Computed values

Sc₆Ag₅Bi [Immm], neutral point defect V(Ag) (site 3 of 3), cell size N_atoms = 24 by r2SCAN => mean outward shift of the defect site's first shell of neighbours -0.014 Å, largest shift of a host atom 0.094 Å